DFT results

orthorhombic IrTiO4 (space group Pmmm), neutral Ti monovacancy (V_Ti) (site 1 of 2), 24-atom simulation cell, with respect to the elemental phases by SevenNet-0 (machine-learned potential) => E_form 10.32 eV